tetragonal CaLa$_2$SnN (P4/mmm) by r²SCAN+rVV10 -> nearest neighbours (Ca–N) 2.46 Å, nearest neighbours (La–N) 2.54 Å, nearest neighbours (La–Sn) 3.54 Å
monoclinic VAsP (C2/m) by r2SCAN -> sunlight absorbed by an opaque piece 50 %, daylight through a 10 nm film 19 %, width of hyperbolic range 0.00 eV, mean interband ε2 from 800 to 2500 nm 17
tetragonal Ti$_2$Mn (I4/mmm) by r2SCAN -> plasma frequency 3.59 eV, rms Fermi velocity 3.25 ×10⁵ m/s, resistivity times mean free path 14.0 ×10⁻¹⁶ Ω m², lowest plasma frequency 3.34 eV, highest plasma frequency 3.71 eV, resistivity times mean free path along best axis 13.2 ×10⁻¹⁶ Ω m²
rhombohedral NaUSn$_2$S$_6$ (R3) by r²SCAN+rVV10 shifted to the HSE06 gap -> refractive index at long wavelengths 3.09, electronic permittivity 9.57, refractive index at 589 nm 3.11, birefringence at long wavelengths 0.110, birefringence at 589 nm 0.088, onset of direct absorption at 1 per μm 1.13 eV
hexagonal NbN (P$\bar{6}$2m) by r2SCAN -> interband ε2 (0.5 eV) 0.07, interband ε2 (0.75 eV) 4.8, interband ε2 (1 eV) 28, interband ε2 (1.25 eV) 25, interband ε2 (1.5 eV) 17, interband ε2 (2 eV) 14
K2PbMnBr6 (R-3) by HSE06 -> theoretical least direct gap 3.92 eV, theoretical band gap with spin-orbit coupling 3.36 eV
Re2OBr8 (P-1) by r²SCAN+rVV10 -> plasma frequency 0.25 eV, rms Fermi velocity 0.72 ×10⁵ m/s, resistivity times mean free path 638 ×10⁻¹⁶ Ω m², lowest plasma frequency 0.17 eV, highest plasma frequency 0.34 eV, resistivity times mean free path along best axis 379 ×10⁻¹⁶ Ω m²
CsAgIn2Cl8 (R-3) by r²SCAN+rVV10 -> electron mass (in the ab plane) 0.47 m_e, electron mass (along c) 0.62 m_e
monoclinic Sr$_3$CaZn (C2/m) by r2SCAN -> volume 45.6 Å³/atom
triclinic La$_2$Bi$_7$O$_{14}$ (P1) by r²SCAN+rVV10 -> elastic constant (C11) 101 GPa, elastic constant (C12) 41.0 GPa, elastic constant (C13) 18.2 GPa, elastic constant (C22) 113 GPa, elastic constant (C23) 14.9 GPa, elastic constant (C33) 55.4 GPa
triclinic Rb$_2$PuI$_4$Cl$_2$ (P$\bar{1}$) by r²SCAN+rVV10 -> electron density of states mass 12 m_e, effective density of conduction states at 300 K 1.1e+21 per cm³, distance to the next conduction band of its spin 0.16 eV, hole mass 2.4 m_e, hole density of states mass 2.8 m_e, effective density of valence states at 300 K 1.1e+20 per cm³
Fe3Co3Ni2 (Immm) by r2SCAN -> interband ε2 (3 eV) 19, interband ε2 (5 eV) 4.5